| Crystal | Functional | Ta-N distance in the transition state (breaking bond) [Å] | N-H distance in the transition state (forming bond) [Å] | Magnitude of the transition state's imaginary frequency (rigid slab) [cm-1] | Net Bader charge on the adsorbate in the transition state [e] | Zero-point correction to the forward barrier [eV] |
|---|---|---|---|---|---|---|
| reaction Ta((CH3)3CN)(N(CH3)2)2(NH)* + H* → Ta((CH3)3CN)(N(CH3)2)(NH)* + HN(CH3)2* on N-terminated ε-TaN(10-11) | rev-vdW-DF2 | 3.29 | 1.38 | 1154 | -0.86 | -0.06 |